With GW (G₀W₀@PBEsol), we obtain for monoclinic Ba4Se3SI4 (C2) a calculated band-gap energy of 2.35 eV. With r2SCAN, we obtain for trigonal ordered Sn0.0625Ge0.75Si0.1875 (P3m1) (+3% biaxial strain in the (0001) plane) a ΔE vs. the undeformed cell of 21.60 meV atom⁻¹ and an average in-plane normal stress (+ tensile, − compressive) of 4.770 GPa.